r2SCAN+rVV10 predicts that C7H3Br2N (C2/m) has a mean net atomic charge of C from Bader analysis of 0.14 e, a mean net atomic charge of H from Bader analysis of 0.11 e, a mean net atomic charge of N from Bader analysis of -1.25 e and a mean net atomic charge of Br from Bader analysis of -0.04 e.

r2SCAN+U+rVV10 predicts that rhombohedral chromium(III) chloride (R-3) has a mean net atomic charge of Cr from Bader analysis of 1.65 e and a mean net atomic charge of Cl from Bader analysis of -0.55 e.

r2SCAN meta-GGA gives Ga5Al2 (P4/mbm) a mean net atomic charge of Ga from Bader analysis of -0.31 e and a mean net atomic charge of Al from Bader analysis of 0.78 e.

r2SCAN meta-GGA gives cubic Ti2CoCu (Fm-3m) a mean net atomic charge of Ti from Bader analysis of 1.28 e, a mean net atomic charge of Co from Bader analysis of -1.37 e and a mean net atomic charge of Cu from Bader analysis of -1.20 e.

r2SCAN meta-GGA gives SrIn (Cmcm) a mean net atomic charge of Sr from Bader analysis of 1.31 e and a mean net atomic charge of In from Bader analysis of -1.31 e.

r2SCAN meta-GGA predicts that orthorhombic La2Cu5Ga3 (Ibam) has a mean net atomic charge of La from Bader analysis of 1.53 e, a mean net atomic charge of Cu from Bader analysis of -0.46 e and a mean net atomic charge of Ga from Bader analysis of -0.26 e.

r2SCAN meta-GGA predicts that VO2F (P1) has a mean net atomic charge of V from Bader analysis of 2.39 e, a mean net atomic charge of O from Bader analysis of -0.85 e and a mean net atomic charge of F from Bader analysis of -0.68 e.

r2SCAN+U gives h-LuFeO3 (P63cm) a mean net atomic charge of Lu from Bader analysis of 2.21 e, a mean net atomic charge of Fe from Bader analysis of 1.87 e and a mean net atomic charge of O from Bader analysis of -1.36 e.

r2SCAN meta-GGA predicts that hexagonal Ni2Si3 (P63/mmc) has a mean net atomic charge of Ni from Bader analysis of -0.79 e and a mean net atomic charge of Si from Bader analysis of 0.53 e.

r2SCAN meta-GGA gives orthorhombic copper(III) oxide (Fdd2) a mean net atomic charge of Cu from Bader analysis of 1.34 e and a mean net atomic charge of O from Bader analysis of -0.90 e.

r2SCAN meta-GGA predicts that Hf2Ag (I4/mmm) has a mean net atomic charge of Ag from Bader analysis of -1.18 e.

r2SCAN meta-GGA gives orthorhombic CaCdSnO4 (Imma) a mean net atomic charge of Ca from Bader analysis of 1.60 e, a mean net atomic charge of Cd from Bader analysis of 1.27 e, a mean net atomic charge of Sn from Bader analysis of 2.51 e and a mean net atomic charge of O from Bader analysis of -1.34 e.

r2SCAN+U predicts that La4NiO8 (Cmmm) has a mean net atomic charge of La from Bader analysis of 2.11 e, a mean net atomic charge of Ni from Bader analysis of 1.44 e and a mean net atomic charge of O from Bader analysis of -1.24 e.

r2SCAN meta-GGA predicts that monoclinic Sc2V4Fe3C3 (C2/c) has a mean net atomic charge of Sc from Bader analysis of 1.61 e, a mean net atomic charge of V from Bader analysis of 1.14 e, a mean net atomic charge of Fe from Bader analysis of -0.81 e and a mean net atomic charge of C from Bader analysis of -1.79 e.

r2SCAN+rVV10 gives Rb3MnSc3S8 (R-3m) a mean net atomic charge of Rb from Bader analysis of 0.81 e, a mean net atomic charge of Mn from Bader analysis of 1.39 e, a mean net atomic charge of Sc from Bader analysis of 1.88 e and a mean net atomic charge of S from Bader analysis of -1.18 e.

r2SCAN meta-GGA gives hexagonal HfNb4S8 (P63/mmc) a mean net atomic charge of Hf from Bader analysis of 2.18 e, a mean net atomic charge of Nb from Bader analysis of 1.50 e and a mean net atomic charge of S from Bader analysis of -1.02 e.

r2SCAN+rVV10 predicts that monoclinic Cs3NbBr7 (Cm) has a mean net atomic charge of Cs from Bader analysis of 0.85 e, a mean net atomic charge of Nb from Bader analysis of 1.98 e and a mean net atomic charge of Br from Bader analysis of -0.65 e.

r2SCAN meta-GGA gives orthorhombic Ni8ZnSn2 (Immm) a mean net atomic charge of Ni from Bader analysis of -0.16 e, a mean net atomic charge of Zn from Bader analysis of 0.27 e and a mean net atomic charge of Sn from Bader analysis of 0.51 e.

r2SCAN meta-GGA predicts that orthorhombic PbSc2NpO8 (Cmmm) has a mean net atomic charge of Pb from Bader analysis of 2.19 e, a mean net atomic charge of Sc from Bader analysis of 2.15 e, a mean net atomic charge of Np from Bader analysis of 2.85 e and a mean net atomic charge of O from Bader analysis of -1.17 e.

r2SCAN+rVV10 predicts that La8Ir3AsTe4 (R-3m) has a mean net atomic charge of La from Bader analysis of 1.55 e, a mean net atomic charge of Ir from Bader analysis of -1.88 e, a mean net atomic charge of As from Bader analysis of -1.69 e and a mean net atomic charge of Te from Bader analysis of -1.27 e.

r2SCAN+U gives rhombohedral InUBr6 (R-3) a mean net atomic charge of In from Bader analysis of 0.83 e, a mean net atomic charge of U from Bader analysis of 2.29 e and a mean net atomic charge of Br from Bader analysis of -0.52 e.

r2SCAN meta-GGA gives orthorhombic Sr3Au11 (Immm) a mean net atomic charge of Sr from Bader analysis of 1.49 e and a mean net atomic charge of Au from Bader analysis of -0.41 e.

r2SCAN meta-GGA gives orthorhombic Cu2ZnSiSe2S2 (Fmm2) a mean net atomic charge of Cu from Bader analysis of 0.48 e, a mean net atomic charge of Zn from Bader analysis of 0.90 e, a mean net atomic charge of Si from Bader analysis of 2.37 e, a mean net atomic charge of Se from Bader analysis of -0.97 e and a mean net atomic charge of S from Bader analysis of -1.15 e.

r2SCAN meta-GGA predicts that hexagonal LuCo3B2 (P6/mmm) has a mean net atomic charge of Lu from Bader analysis of 1.60 e, a mean net atomic charge of Co from Bader analysis of -0.22 e and a mean net atomic charge of B from Bader analysis of -0.47 e.